amorphous 10:1:1 indium-gallium-zinc oxide, O atom (bonded to 3 In and 1 Zn; 2.99 Å from the defect) at interstitial H (charge -1; as a hydroxyl; nearest metals In at 2.6 Å, In at 2.6 Å, In at 2.8 Å, In at 2.9 Å and Zn at 2.9 Å)
functional: HSE06 on r²SCAN geometries
remark: such values missed their lab check; a learned potential made the glass; metals trap two of the electrons, and in HSE06 such forms are almost never as stable as charge +1; includes a lasting rearrangement of the glass
NQCC C_Q for ¹⁷O: -2.72 MHz

monoclinic HfO2 (P21/c), N on O's site next to Nb on Hf's site, charge +1, spin 1/2, on the O site with 3 Hf at a mean 2.08 Å, about C1 symmetry, nucleus: O with 1 Nb at 1.92 Å and 2 Hf at 2.15 to 2.23 Å, 2.65 Å from the atom with the most spin
functional: DD-PBE0 on HSE06 geometries
remark: this charge is never the stable one
¹⁷O isotropic hyperfine coupling constant: -15.0 MHz
¹⁷O dipolar hyperfine coupling T (A∥ = a_iso + 2T): -11.8 MHz
¹⁷O quadrupole coupling constant: -1.43 MHz
N↑ − N↓ in the atom's Voronoi cell: 0.070 electrons

a-MgAl2O4, reaction Al-O + HF → Al-F + H-O of one molecule with one Al-O bond, at one 1.75 Å bond picked for a low product, with the attacked Al bonded to 4 O, and the leaving O to 2 Al and 1 Mg at angles of 96° and 132° to the bond, before the molecule comes
functional: r²SCAN+rVV10
remark: a learned potential made the glass
net atomic charge on the attacked Al (Bader): 2.47 e
atoms-in-molecules (AIM) net charge of the leaving oxygen: -1.66 e

gas-phase insertion pathway from RhCl3 + GeH2 to Rh(GeH2Cl)Cl2
functional: PBE0-D3(BJ)//ωB97X-D3(BJ)
remark: the same calculation in ωB97M-V missed its lab check on transition metals' reaction enthalpies; a ground state's spin is unsure
298 K reaction enthalpy: -340.9 kJ mol⁻¹

amorphous 3:2:1 indium-gallium-zinc oxide, O atom (bonded to 3 In; 3.69 Å from the defect) at an O vacancy holding one H (charge +1; as H on metal; the missing O was bonded to 2 In, 1 Ga and 1 Zn; nearest metals Ga at 1.9 Å, Zn at 2.1 Å, In at 2.3 Å, In at 2.7 Å and In at 3.2 Å)
functional: r²SCAN
remark: not checked against measurements; a learned potential made the glass; without the cell's charged background, about 0.2 eV higher per unit of positive charge; with the core hole its sign may differ
O 1s binding energy shift in the initial-state approximation, relative to the O mean in the pristine film: 0.03 eV
change in the atom's initial-state O 1s binding energy on introducing the defect: 0.09 eV

the aqueous cleavage of the Zn-O bond of Zn(OH)(H2O)2-OIn(OH)2(H2O) (a cluster model of an oxide of In, Ga, Zn or Sn, such as IGZO or ITO) by water, 3 further explicit waters, in pure water, hydrolysis
functional: PBE0-D3(BJ)/SMD//B3LYP-D4
remark: this method missed its lab check; the metal has fewer neighbors than in many solids, so may react far more easily than its film; the metal may hold too few waters; ωB97M-V's barriers on metals are below measured ones; forms with a further bridge, which can be much lower, were left out
activation free energy at 25 °C (largest rise from the reactants or any earlier minimum): 42.1 kJ mol⁻¹
base-10 logarithm of the per-bond Eyring rate (s⁻¹) in neat water at 25 °C: 5.4

HfZrO4 (Pc), (Ti_{Hf} + C_{O}) complex, polar orthorhombic phase, Hf and Zr in alternate (001) planes, charge -1, spin 1/2, on the O site with 2 Hf and 1 Zr at a mean 2.11 Å, about C1 symmetry, nucleus: Hf with 6 O at 2.04 to 2.27 Å and 1 C at 2.25 Å, 2.25 Å from the atom with the most spin
functional: DD-PBE0 on HSE06 geometries
remark: hardly checked against measurements for such a metal; this charge is never the stable one; the isotropic part lacks core polarization
A_iso(¹⁷⁷Hf): -5.91 MHz
axial part (A∥ − A_iso)/2 of the ¹⁷⁷Hf hyperfine tensor: 0.81 MHz

substitutionally W-doped MgZnO2 (Pmc21, 12.5% of Mg sites, 2.6×10²¹ cm⁻³), ordered alloy supercell, periodic charge-neutral doping, pristine r2SCAN lattice constants, SOC not included
functional: TASK on r²SCAN geometries
remark: not checked against measurements; the host is distorted throughout the cell
mean energy of the minority-spin W d level in the conduction band relative to the VBM: 5.88 eV
lower edge of the minority-spin W d resonance in the conduction band relative to the valence band maximum: 4.38 eV
upper edge of the minority-spin W d resonance in the conduction band relative to the VBM: 8.52 eV
occupancy of the minority-spin W d level in the conduction band: 0.0 %
minority-spin W d conduction-band level weight on W: 55 %

A-La2O3, (Y_{La} + Y_{La}) complex, most stable geometry for each charge state
functional: HSE
remark: its two charges lie on unlike sites or axes; not checked against measurements
E(1+/0) - E_VBM: 0.55 eV
rate of change with pressure of E_T − E_V for the (+1/0) level: -24 meV/GPa
shift per unit pressure of the (+1/0) trap depth measured from the conduction band edge, E_C − E_T: 29 meV/GPa

the aqueous cleavage of the Nb-O bond of NbO(OH)2-ONbO(OH)2 (a cluster model of Nb2O5) by OH⁻, 3 further explicit waters, etchant at 1 mol/L, hydrolysis
functional: PBE0-D3(BJ)/SMD//B3LYP-D4
remark: this method missed its lab check; includes the metal's uptake of water; the metal may hold too few waters; forms with a further bridge, which can be much lower, were left out
free energy of the product complex with respect to the isolated reactants at 25 °C: -37.5 kJ mol⁻¹

(0001) surface of β-Si3N4 covered with NH2 (6.0 nm⁻²) and NH (6.0 nm⁻²), reaction N-Ti(NH2)(NMe2)2* + NH3 → N-Ti(NH2)2(NMe2)* + HNMe2 (co-reactant's ligand exchange; following N-H* + Ti(NMe2)4 → N-Ti(NMe2)3* + HNMe2 and then N-Ti(NMe2)3* + NH3 → N-Ti(NH2)(NMe2)2* + HNMe2; the grafted Ti is bonded to one NH of the surface), calculated in a cell of 1.50 square nanometers
functional: r²SCAN+rVV10
zero-point correction to the barrier height measured from the adsorbed reactants: -0.11 eV
change in zero-point energy from the separated reactants to the transition state: -0.04 eV
ΔZPE_ads (pre-reaction state): 0.07 eV
ΔZPVE from isolated reactants to isolated products: 0.02 eV

(CH3)2NNH2/Ru(0001) (methylcyclopentadienyl precoverage 1.9 nm⁻²), 1.59 nm² of surface per periodic cell
functional: RPBE//rev-vdW-DF2
remark: the same calculation in rev-vdW-DF2 missed its lab check on clean surfaces; the clean surface's cell may differ in width
change in adsorbate binding energy from the clean surface (positive = weakened, negative = strengthened): 0.68 eV

TS1 structure for attack of HBr on AlCl2(H2O)-NH2 (a molecular model of AlN) leading to Al–N cleavage in water, 3 further explicit waters, etchant at 1 mol/L, its parts already together, a path on which the metal first binds the new group; at this point: Al-Br forms
functional: B3LYP-D4/C-PCM
internuclear distance of the scissile Al–N bond to the leaving group: 1.991 Å
modulus of the imaginary frequency ω_i: 38 cm⁻¹
forming Al–Br bond distance: 2.971 Å
forming bond–leaving group bond angle: 81 deg

SiO2(101) (α-cristobalite, 4.9 single silanols/nm²), band of the Si-O stretch of OH bonded to Si (mixed with the bend of OH bonded to Si; motion of the slab's own bonds; the higher in wavenumber of 2 such; 2 modes per cell) at the reacting site after the step Hf-O-H* + SiMe3(NMe2) → Hf-O-SiMe3* + HNMe2 (earlier: HfCl4 binds at O-H and loses Cl as HCl, then H2O replaces the grafted group's Cl with OH, releasing HCl (three times)), cell covering 1.6 square nanometres
functional: r²SCAN+rVV10
remark: such values missed their lab check in r2SCAN+rVV10; the product may have lower forms
harmonic wavenumber of the lowest mode in the band: 950 cm⁻¹
harmonic vibrational frequency of the band's highest mode: 961 cm⁻¹
harmonic wavenumber ν̃ probed by a surface-normal electric field: 957 cm⁻¹
band position (harmonic, electric vector parallel to the surface): 951 cm⁻¹

otherwise H-covered Ge(001)-2×1, reaction F* + H* → HF(g) (recombinative desorption) at neighbouring atoms of two dimers in one row (Ge-F and Sn-H), 2.56 nm² cell
functional: r²SCAN+rVV10
ZPE contribution to the activation energy: -0.07 eV
zero-point vibrational contribution to the energy of reaction to the separated products: 0.01 eV

amorphous 1:1:4 indium-gallium-zinc oxide, O atom (bonded to 1 In and 2 Zn; to 1 In and 3 Zn without the defect; 3.02 Å from the defect) at interstitial H (charge +1; as a hydroxyl; nearest metals Zn at 2.4 Å, Zn at 2.4 Å, Zn at 2.5 Å, Zn at 2.7 Å and In at 2.7 Å)
functional: r²SCAN
remark: such values missed their lab check; a learned potential made the glass; the sign means little, as η is near 1
NQCC C_Q for ¹⁷O: 2.82 MHz
asymmetry η_Q of the quadrupole coupling tensor: 0.94